When orthorhombic W2O3Se3 (space group No. 35) (under 2 GPa pressure) is calculated with PBE+D3(BJ), the average volume per atom is 22.7 A^3/atom.
We ran DFT (PBE) on trigonal BeZnO2 (space group No. 156) and found that its cell length a is 2.971 Å, its c is 5.013 Å, its density is 4.609 g/cm^3, its average nearest-neighbor distance ⟨dNN⟩ is 1.733 Å, its shortest center-to-vertex distance in the Be coordination polyhedron is 1.594 Å and its maximum distance from Be to its first-shell neighbors is 1.795 Å.
We ran DFT (PBE) on hexagonal MnS (space group No. 194) (uniaxial strain ε = -1.6% along [11-20]) and found that its calculated energy gap is 0.00 eV.
When rhombohedral FeCo (space group No. 166) is calculated with DFT (PBE), the mean density of states in a window of roughly ±0.2 eV centred on EF is 0.971 states/eV per atom, the ⟨vF⟩ is 3.112 10⁵ m/s, the spin polarisation of the electronic states near the Fermi level is -58.12 % and the maximum site-projected spin moment is 2.382 μ_B. As measured, Fe0.5Co0.5 (B2, Pm-3m) has an ordered moment of 3 μB (for Fe, ordered alloy, approximate value, polarised neutron diffraction).
When rhombohedral TiMoN2 (space group No. 166) is calculated with DFT (r2SCAN), the mean density of states in a window of roughly ±0.2 eV centred on EF is 0.522 states/eV per atom and the ⟨vF⟩ is 5.432 10⁵ m/s.
We ran LAK on Mg3ZnO4 (space group Pm-3m) (remark: doubtful: it includes the strain energy of another functional's geometry) and found that its formation enthalpy is -2.67 eV per atom.
When HfWO5 (space group Pm) is calculated with DFT (PBEsol), the calculated direct gap Eg,dir is 0.908 eV.
When rhombohedral WSSe (space group No. 160) is calculated with optB88-vdW, the average volume per atom is 19.8 A^3/atom.
When monoclinic ordered Sn0.25Ge0.25Si0.5O2 (space group No. 6) (-1% (001) biaxial strain) is calculated with MACE-MPA-0 (machine-learned potential), the average volume per atom is 9.5 A^3/atom.
When WMoO6 (space group P4mm) (at 6 GPa) is calculated with PBE0@PBE, the calculated energy gap is 2.43 eV.
When monoclinic RuPtGeSi (space group No. 4) is calculated with WC (remark: doubtful: it includes the strain energy of another functional's geometry), the formation enthalpy is -0.43 eV per atom.
When monoclinic Li2PdO2 (space group No. 12) is calculated with MACE-MPA-0 (machine-learned potential), the formation enthalpy is -1.25 eV per atom.